DFT results

Within SevenNet-0 (machine-learned potential), Au2In2O3S3 (space group #5) (biaxially strained by +2% in the (100) plane) is found to have an energy relative to the unstrained cell of 1.941 meV/atom and a mean in-plane stress, positive in tension of 0.862 GPa.